DFT results

formula  case  functional  remark  C 1s core-level binding energy (CLBE, from the surface's pre-adsorption vacuum level, aligned to one measured peak) [eV]
dried amorphous SiO2, with strained, exposed Si and 1.4 free OH per nm²  C atom (bonded to 2 H, C and N; one of 2 alike) of intact adsorbed SiMe3(NEt2), coverage 0.69 per nm²  HSE06 ΔSCF on r²SCAN+rVV10 geometries  its lab check passed, but had no case like this; one small patch, and a learned potential made the glass; the surface is metastable, as it has a lower form  291.88
amorphous InGaZnO4 with 6.9 OH per nm²  C atom (bonded to 2 H, O and C; one of 4 alike) of intact adsorbed Si(OEt)4, coverage 0.86 per nm²  r²SCAN ΔSCF on r²SCAN+rVV10 geometries  its lab check passed, but had no case like this; one small patch, and a learned potential made the glass; the surface is metastable, as it has a lower form; partly dissociated, with a bond stretched by over 18%; a bond of the surface opens  290.97